First-principles data

Within PBEsol+U, Na4ZnAsP in R3m is found to have a Na4ZnAs2–Na4ZnP2 mixing energy (R-3m endmembers as reference) of 1.360 meV atom⁻¹.